{"compound": "CsCr₂NS₂", "space_group": "Pmm2", "method": "PBE", "density [g/cm³]": 4.53, "energy above competing phases [meV/atom]": 27, "cohesive energy [eV/atom]": 4.13}
{"compound": "chromium tetrafluoride", "space_group": "Imm2", "method": "r2SCAN+U", "density [g/cm³]": 2.68, "energy above competing phases [meV/atom]": 33, "experiment": "CrF4 (amorphous): density = 2.89 g/cm³"}
{"compound": "Ag2MnF6", "space_group": "P42/mnm", "method": "PBE", "density [g/cm³]": 4.58, "cohesive energy [eV/atom]": 3.58}
{"compound": "Sc₄Ni₇Si₆", "space_group": "Im3̄m", "method": "r²SCAN", "density [g/cm³]": 5.46, "energy above competing phases [meV/atom]": 53, "cohesive energy [eV/atom]": 5.28, "states at Fermi level [per eV per atom]": 0.69}
{"compound": "Cs₃AuSn₄", "space_group": "Pmmn", "method": "r²SCAN", "density [g/cm³]": 5.06, "energy above competing phases [meV/atom]": -45, "cohesive energy [eV/atom]": 2.72}
{"compound": "ErAgF₄", "space_group": "P4/mmm", "method": "r²SCAN", "density [g/cm³]": 7.00, "energy above competing phases [meV/atom]": 27}
{"compound": "Ba2CaReO6", "space_group": "Fm-3m", "method": "PBE", "density [g/cm³]": 6.62, "energy above competing phases [meV/atom]": -59, "cohesive energy [eV/atom]": 5.76, "states at Fermi level [per eV per atom]": 0.43}
{"compound": "Rb2HgO2", "space_group": "I4/mmm", "method": "r²SCAN", "density [g/cm³]": 5.50, "energy above competing phases [meV/atom]": -248, "cohesive energy [eV/atom]": 2.68}
{"compound": "Cs₃FeSe₃", "space_group": "C2/m", "method": "r2SCAN+rVV10", "density [g/cm³]": 4.44, "energy above competing phases [meV/atom]": 7, "cohesive energy [eV/atom]": 3.36}
{"compound": "K4MnO3I2", "space_group": "C2/m", "method": "r2SCAN+rVV10", "density [g/cm³]": 2.87, "energy above competing phases [meV/atom]": 27, "cohesive energy [eV/atom]": 3.71}
{"compound": "UZrN2", "space_group": "R-3m", "method": "HSE06", "density [g/cm³]": 11.27}
{"compound": "LiCrVF₆", "space_group": "P3̄1c", "method": "r²SCAN", "density [g/cm³]": 3.84, "energy above competing phases [meV/atom]": -10, "cohesive energy [eV/atom]": 4.80}
{"compound": "Bi2Sb4Te7Se2", "space_group": "P-3m1", "method": "r2SCAN+D4", "density [g/cm³]": 6.71, "energy above competing phases [meV/atom]": 17}
{"compound": "U2Os3Si", "space_group": "P63/mmc", "method": "r²SCAN", "density [g/cm³]": 17.58, "cohesive energy [eV/atom]": 7.08, "states at Fermi level [per eV per atom]": 1.00}
{"compound": "bromine", "space_group": "Pm3̄n", "method": "r2SCAN+D3", "density [g/cm³]": 4.52, "energy above competing phases [meV/atom]": 478, "states at Fermi level [per eV per atom]": 1.49, "experiment": "Br2 (orthorhombic, Cmce): density = 4.2 g/cm³ (0 K)"}
{"compound": "gaspéite (nickel(II) carbonate)", "method": "r2SCAN+rVV10", "density [g/cm³]": 4.48, "energy above competing phases [meV/atom]": -140, "cohesive energy [eV/atom]": 5.69, "experiment": "density = 4.3886 g/cm³ (calcite type, 299 K, X-ray)"}